Calculated properties

PBE+SOC predicts that the (110) surface of β-LiPb (space group Pm-3m) (22.7 Å film) (remark: doubtful) has a N(E) within ~0.2 eV of E_F of 0.396 states/eV per atom.
PBE+D3(BJ) predicts that a 2D slab of GaIn₃Se₂Te₂ (space group Cm, monoclinic) (2 layers) has a mean NN distance of 2.651 Å, a distance between the outermost atomic planes of 14.24 Å and an avg. interlayer spacing of 8.575 Å.
DFT (PBE) gives a thin film exposing the (0001) face of NiPt₂ (about 13 Å thick ({111} on the underlying cubic axes), with Rh for the outermost Pt) a N(E) within ~0.2 eV of E_F of 1.301 states/eV per atom, a DOS spin polarization near E_F of -29.10 % and a largest on-site spin moment of 0.976 μB.
DFT (PBEsol) gives a neutral Te self-interstitial in lithium indium telluride (space group P3m1, trigonal) (36-atom cell) a calculated HOMO-LUMO gap of 0.000 eV.
DFT (PBEsol) gives the ordered Zr₀.₅Ti₀.₅N(110) surface (space group P4/mmm, tetragonal) (11.0 Å film) a N(E) within ~0.2 eV of E_F of 0.418 states/eV per atom.
MACE-MPA-0 (machine-learned potential) gives GeHfO₈TiZr (space group I4̄, tetragonal) a G_Hill of 31.14 GPa, a Young's modulus E in the Hill approximation of 88.75 GPa, an elastic stiffness c11 of 360.2 GPa, an elastic stiffness c12 of 158.9 GPa, an elastic stiffness c13 of 120.2 GPa and an elastic stiffness c33 of 282.0 GPa.
DFT-LDA gives a neutral Cl interstitial in beta-MgCl2 (space group P-3m1) (under +1% of biaxial strain in the (0001) plane, 72-atom cell, Mg-rich) (remark: doubtful: it includes the strain energy of another functional's geometry) a formation enthalpy of 4.95 eV.
DFT (PBE) predicts that a neutral O vacancy in rock-salt ZnO (space group Fm-3m) (32-atom cell) has an average nearest-neighbor outward relaxation at the defect site of -0.058 Å and a maximum atomic displacement in the host lattice of 0.058 Å.